DFT results

| compound | space group | theory | bulk elastic modulus [GPa] |
|---|---|---|---|
| Sn3P4 | P63/m | GGA-PBE | 39 |
| Zn$_2$CuIrSc$_4$ | R$\bar{3}$m, rhombohedral | PET-MAD-S 1.6 (machine-learned potential) | 90 |
| HfTiCN | Cm, monoclinic | PET-OMAD-S (machine-learned potential) | 245 |
| Hf3ZrCAs3 | Amm2 | PET-OMAD-S (machine-learned potential) | 138 |